Computed values

Calculations on rhombohedral Bi₁₅Gd₁₆O₄₈P (R3, rhombohedral) with r²SCAN yield a bulk modulus B of 65 GPa.
Calculations on tetragonal B₂Ir₅NiSc₂ (P4/mbm, tetragonal) with r²SCAN yield a bulk modulus B of 253 GPa.
Calculations on monoclinic Cd₃SeTe₂ (Cc, monoclinic) with r²SCAN+rVV10 yield a bulk modulus B of 46 GPa.
Calculations on hexagonal AsBBa₃O₃ (P6₃/mmc, hexagonal) with r²SCAN+rVV10 yield a bulk modulus B of 51 GPa.
Calculations on orthorhombic Ba₆GaZn₂ (Fmmm, orthorhombic) with r²SCAN+rVV10 yield a bulk modulus B of 16 GPa.
With r²SCAN, we obtain for orthorhombic NbRu₃Ta₂ (Pmma, orthorhombic) a bulk modulus B of 262 GPa.
With r²SCAN+rVV10, we obtain for orthorhombic potassium metazirconate (K₂ZrO₃) (Pnma, orthorhombic) a bulk modulus B of 53 GPa.
With r²SCAN, we obtain for CoGeO3 (C2/c) a bulk modulus B of 135 GPa.